ωB97M-V//r2SCAN+rVV10 predicts that amorphous SiO2 with 2.1 OSiMe3 and 2.1 OH per nm², with adsorbed NH2 (coverage 0.69 per nm², reacted: its N on 1 Si, CH3 came loose from the slab, and in the surface 1 Si-C bond opened) (remark: not checked against measurements; one small patch, and a learned potential made the glass; the surface is metastable, as it has a lower form; other products may be lower) has an adsorption energy with surface reaction, referenced to the gas-phase molecule (exothermic negative) of -0.99 eV. r2SCAN+rVV10 predicts that EtCOOH adsorbed on Si(100)-(2×1), with one Cl on each dimer atom (coverage 0.85 per nm², reacted: 1 of its O on 1 Si, 1 of its C on 1 Si, inserted into a surface bond, and in the surface 1 Si-Si bond opened) (remark: not checked against measurements; other products may be lower) has an adsorption energy with surface reaction, referenced to the gas-phase molecule (exothermic negative) of -0.35 eV.